| crystal | system | functional | remark | result |
|---|---|---|---|---|
| Si(111), with one OH on each top Si atom | Hf atom (bonded to 4 Cl, and to 2 O of the surface) of intact adsorbed HfCl4, coverage 0.87 per nm² | r²SCAN on r²SCAN+rVV10 geometries | an idealized termination; less sure, as electrons probably drifted into a level that the hole pulls down | Q$_{Bader}$ of Hf (final state, incl. core-hole charge) 2.46 e; core-hole-induced increase in the adsorbate's Bader electron count (overestimates CT) 0.33 |
| amorphous Si2N2O with 1.7 NH2, 3.4 OH and 3.4 NH per nm² | Hf atom (bonded to 4 N, and to O of the surface) of intact adsorbed Hf(NMe2)4, coverage 0.85 per nm² | r²SCAN on r²SCAN+rVV10 geometries | one small patch, and a learned potential made the glass; the surface is metastable, as it has a lower form | ground-state Bader charge of Hf 2.35 e; Q$_{Bader}$ of Hf (final state, incl. core-hole charge) 2.35 e; core-hole-induced increase in the adsorbate's Bader electron count (overestimates CT) 0.12 |